Calculated properties

bare TiN(100), O atom (bonded to C; O-C 1.15 Å) of intact adsorbed W(CO)6, coverage 0.86 per nm²
functional: r²SCAN on r²SCAN+rVV10 geometries
remark: a charge-transfer final state, so the main line may lie higher
Bader charge of O (with the core hole, counting its charge): -0.74 e
adsorbate's gain of Bader electrons with the core hole (which overstates the charge transfer): 0.96

gallium(III) nitride, arsenic on the nitrogen site, charge 0, atom: As with 4 Ga at 2.25 to 2.26 Å, part of the defect
functional: PBEsol ΔSCF on r²SCAN geometries
remark: such values missed their lab check
core-level As 3d binding-energy shift (relative to As on Ga's site at charge +2): -4.71 eV